When Rb2CaMgF6 (Fm-3m) is calculated with DFT-PBEsol, the Poisson's ratio (Hill) is 0.262, the polycrystalline P-wave velocity is 5.361 km/s, the shear sound speed (polycrystalline) is 3.043 km/s and the Debye temperature (elastic) is 406.4 K.

We ran MACE-MPA-0 (machine-learned potential) on TaMo6 (R-3m) (-1% biaxial strain in the (0001) plane) and found that its lowest zone-centre optic mode frequency (negative when imaginary) is 148.3 cm⁻¹.

We ran DFT-HSE06 on Zn2Hf2BiSb (Imma) and found that its formation energy is -0.31 eV atom⁻¹.

When Pd5Au (P4/mmm) is calculated with PET-OMat-S (machine-learned potential), the elastic modulus C44 is 60.36 GPa, the Poisson's ratio (Hill) is 0.393, the polycrystalline P-wave velocity is 3.997 km/s, the shear sound speed (polycrystalline) is 1.679 km/s and the Debye temperature (elastic) is 225.6 K.

When RbMgAsCl6 (P312) is calculated with AM05, the calculated direct gap E_g,dir is 3.634 eV.

When chalcopyrite magnesium silicon arsenide (-0.8% biaxial strain in the (100) plane) is calculated with DFT-r2SCAN, the ΔE vs. the undeformed cell is 0.961 meV per atom and the average of the two in-plane principal stresses (tension taken as positive) is -0.814 GPa.

When NiAgIn4 (P4/mmm) is calculated with PET-OMat-S (machine-learned potential), the lowest zone-centre optic mode frequency (negative when imaginary) is 69.18 cm⁻¹.

We ran DFT-HSE06 on Ga2NP (P-4m2) and found that its calculated direct gap E_g,dir is 1.382 eV.

We ran DFT-r2SCAN on Co10SiGe (C2/m) and found that its atomic volume is 11.1 A^3/atom.

We ran PET-OMat-S (machine-learned potential) on KLiZnSe2 (I-4m2) and found that its elastic modulus C44 is 5.05 GPa, its Poisson's ratio (Hill) is 0.314, its polycrystalline P-wave velocity is 3.399 km/s, its shear sound speed (polycrystalline) is 1.769 km/s and its Debye temperature (elastic) is 204.3 K.

We ran DFT-r2SCAN on Ge4S2SeTe (Cm) (at 1 GPa) (remark: without LO-TO splitting) and found that its ω_max(Γ) is 274 cm⁻¹.

When SnGeSeTe (P4mm) is calculated with SOGGA11 (remark: without LO-TO splitting), the ω_max(Γ) is 155 cm⁻¹.

When Ta2CrMn2Fe (C2/m) is calculated with DFT-r2SCAN (remark: doubtful), the lowest zone-centre optic mode frequency (negative when imaginary) is 140.1 cm⁻¹.

When NbVFe (Imma) (+2.4% biaxial strain in the (010) plane) is calculated with PET-OMat-S (machine-learned potential), the atomic volume is 14.5 A^3/atom.

When Nb2VAlN2 (Imm2) is calculated with DFT-PBEsol, the intrinsic resistivity at 300 K is 81.6 μΩ-cm.

When Ti3Nb3Al2C4 (P-3m1) is calculated with DFT-PBEsol, the lowest zone-centre optic mode frequency (negative when imaginary) is 71.34 cm⁻¹, the ab-plane electron-phonon resistivity at 300 K is 22.39 μΩ-cm, the phonon resistivity ρ_ph parallel to c at T = 300 K is 230.9 μΩ-cm, the λ_ep is 0.250 and the electron mean free path at 300 K is 8.997 nm.

When Ti2Pb (P6_3/mmc) is calculated with PET-OMat-S (machine-learned potential) (remark: without LO-TO splitting), the ω_max(Γ) is 249 cm⁻¹.

When Ta4Si3GeS4 (I-42m) is calculated with DFT-HSE06, the calculated band gap E_g is 0.00 eV.

We ran PET-OMat-S (machine-learned potential) on Hf3Zr5Al4 (Cm) and found that its formation energy is -0.21 eV atom⁻¹.

We ran evGW0@r²SCAN on Mg2InAl3O8 (R-3m) and found that its calculated direct gap E_g,dir is 6.363 eV.

We ran SevenNet-0+D3(BJ) (machine-learned potential) on Cd4Hg2Se2Te3S (C2) and found that its formation energy is -0.35 eV atom⁻¹.

When Zr2SnAsTe2 (P-4m2) is calculated with HSE06+D3(BJ), the lowest zone-centre optic mode frequency (negative when imaginary) is 86.52 cm⁻¹.

We ran DFT-PBEsol on Sc2AlN3 (I4/mmm) (+1.5% uniaxial strain along [001]) and found that its ΔE vs. the undeformed cell is 2.266 meV per atom and its longitudinal stress in uniaxial tension (+) or compression (−) is 4.710 GPa.

We ran PET-OMat-S (machine-learned potential) on Ru2Ni (P-3m1) and found that its Hill shear modulus is 127.1 GPa, its Young's modulus E in the Hill approximation is 325.5 GPa, its elastic modulus C11 is 462.2 GPa, its elastic modulus C12 is 176.2 GPa, its elastic modulus C13 is 119.6 GPa and its elastic modulus C33 is 468.7 GPa.

When NaLiSn2Cl6 (R3) is calculated with DFT-PBEsol, the lowest zone-centre optic mode frequency (negative when imaginary) is 55.31 cm⁻¹, the average ε_∞ is 3.895, the polarization-averaged long-wavelength refractive index is 1.974 and the refractive index difference n_e − n_o is -0.011.

When Tl2AsBi (I-42d) is calculated with DFT-PBEsol, the formation energy is 0.20 eV atom⁻¹.

When Ca2PtAu3 (R-3m) is calculated with r²SCAN-L, the atomic volume is 20.9 A^3/atom.

We ran PET-OMat-S (machine-learned potential) on PdAuIn4 (P4/mmm) and found that its atomic volume is 23.6 A^3/atom.

We ran DFT-r2SCAN on In2Ga2As3Sb (P3m1) (+1% biaxial strain in the (0001) plane) and found that its lowest zone-centre optic mode frequency (negative when imaginary) is 31.30 cm⁻¹.

We ran SevenNet-0 (machine-learned potential) on BSi2Sb (I-42d) and found that its elastic modulus C44 is 25.32 GPa, its Poisson's ratio (Hill) is 0.397, its polycrystalline P-wave velocity is 5.011 km/s, its shear sound speed (polycrystalline) is 2.075 km/s and its Debye temperature (elastic) is 261.1 K.

When YIrInGa4 (P4/mmm) is calculated with DFT-r2SCAN, the formation energy is -0.59 eV atom⁻¹.

When CdHgZn2Te4 (Cm) (+1% uniaxial strain along [100]) is calculated with optB86b-vdW, the calculated direct gap E_g,dir is 0.252 eV.